First-principles data

| formula | space group | theory | result |
|---|---|---|---|
| Mn4ZnSnC2 | P-6m2 | DFT (r2SCAN) | largest spin moment within a sphere 2.65 μB; best other order less best altermagnet -30 meV per magnetic atom |
| LaMn3Rh4O12 | Im-3 | r2SCAN+U | largest spin moment within a sphere 3.38 μB |
| FeNi5Sb | P4/mmm | DFT (r2SCAN) | largest spin moment within a sphere 3.21 μB |
| monoclinic MnMoSe₄ | Cm | r2SCAN+rVV10 | largest spin moment within a sphere 2.92 μB |